compound, symmetry, theory, result
AsBrHg3Se4, "P63mc, No. 186", r2SCAN+rVV10, magnetization M 0.00 μ_B/atom
MgB7, Imma, derived from diffusion Monte Carlo on cohesion (with LDA's fixed nodes) and from the RPA on formation and cohesion (on r2SCAN's orbitals), amount by which the random phase approximation underestimates the cohesive energy 0.38 eV/atom
LaMn3V4O12, Im-3, r2SCAN+U, atomic volume 10.5 Å3/atom
CdLi2SiTe4, "I-42m, No. 121", r2SCAN+rVV10, computed E_g (direct) 1.67 eV
Ga2O5Si, "Pnnm, No. 58", r²SCAN, computed electronic band gap 4.20 eV
layered CrLiO2, -, r2SCAN+U, magnetization M 0.00 μ_B/atom
BCrF6, "P2/c, No. 13", r2SCAN+U, ρ_calc 3.50 g/cm^3; energy relative to competing phases 35 meV atom⁻¹
Cu2HfO3, "C2, No. 5", r²SCAN, atomic volume 12.0 Å3/atom
Mo3Ti, "Fm-3m, No. 225", r²SCAN, formation energy from the elements -0.10 eV/atom
Bi2CoO6Sn, "P21/c, No. 14", r2SCAN+U+rVV10, formation energy from the elements -1.51 eV/atom
InAl3N4, P21, r²SCAN, computed electronic band gap 3.13 eV
Nb2O4Sr, "P21/c, No. 14", r²SCAN, ρ_calc 5.97 g/cm^3; E_coh 6.61 eV/atom